Simulation summary

* P63/mmc Ti2AlC(0001) on I41/amd YVO4(110): r²SCAN+rVV10 (remark: this method failed a lab check: work of separation) ideal work of separation (W_sep) 2.99 J/m2
* Ti2O3(11-20) [R-3c] on a BeSiN2(100) [Pna21] substrate: r²SCAN+rVV10 shortest distance across the interface 1.63 Å, interfacial dipole -0.30 eV